* a single Cu adatom on Cu(111) with Pd in a quarter of its top layer: r2SCAN+rVV10 (remark: not checked against measurements; the added element's arrangement is assumed) ΔE_hop, easy direction 0.186 eV